Simulation summary

## Sn2VTe4 [P-1]
PBEsol+DMFT results
largest long-lived d-shell local moment in the paramagnetic state: 2.813 μB
largest instantaneous d-shell moment m_inst: 3.058 μB

## VZrHfSe6 [R3]
PBEsol+DMFT results
largest long-lived d-shell local moment in the paramagnetic state: 1.273 μB
largest instantaneous d-shell moment m_inst: 2.071 μB
ratio of the quasiparticle effective mass to the band mass: 2.056

## NiCo2Fe [I-4m2]
PBEsol+DMFT results
largest long-lived d-shell local moment in the paramagnetic state: 1.955 μB
largest instantaneous d-shell moment m_inst: 2.439 μB

## chromium ditelluride [Pnnm], -0.5% biaxial strain in the (001) plane
PBEsol+DMFT results
remark: not the ground state
largest long-lived d-shell local moment in the paramagnetic state: 2.616 μB
largest instantaneous d-shell moment m_inst: 3.026 μB

## RbMnP [P4/nmm]
PBEsol+DMFT results
remark: doubtful: the result may owe much to the strain of another method's geometry
largest long-lived d-shell local moment in the paramagnetic state: 3.586 μB
largest instantaneous d-shell moment m_inst: 3.798 μB

## RuCsO3 [R-3m]
PBEsol+DMFT results
largest long-lived d-shell local moment in the paramagnetic state: 0.259 μB
largest instantaneous d-shell moment m_inst: 1.618 μB
ratio of the quasiparticle effective mass to the band mass: 1.252

## manganese(II) iodide [C2/m], on the lattice of MnAt2
PBEsol+DMFT results
largest long-lived d-shell local moment in the paramagnetic state: 4.882 μB
largest instantaneous d-shell moment m_inst: 4.894 μB

## C10H24Cu2N4O8 [P-1]
PBEsol+DMFT results
remark: not the ground state
largest long-lived d-shell local moment in the paramagnetic state: 0.820 μB
largest instantaneous d-shell moment m_inst: 0.921 μB